| Crystal | Case | Theory | Remark | Parent bulk phase energy with the monoclinic (P21/c) bulk set to zero [meV per cation] |
|---|---|---|---|---|
| a free-standing (101) film of 2 cation layers cut from tetragonal (P42/nmc) Hf0.5Zr0.5O2 | indexed on a 3.6 × 3.6 × 5.2 Å cell, Hf and Zr in alternate planes, in-plane lattice relaxed, with areas as cut, bare | LDA on r2SCAN+rVV10 geometries | not checked against measurements | 84.7 |
| free-standing (111) slab of polar orthorhombic (Pca21) ZrO2 with 6 cation layers | c as the polar axis, unpassivated | one-shot HSE06 on r2SCAN+rVV10 orbitals and geometries | not checked against measurements | 62.4 |
| free-standing (111) slab of polar orthorhombic (Pca21) HfO2 with 5 cation layers | polar axis ∥ c, double-sided HCl adsorption at 1 per 45 Å² per face | one-shot HSE06 on r2SCAN+rVV10 orbitals and geometries | not checked against measurements | 71.9 |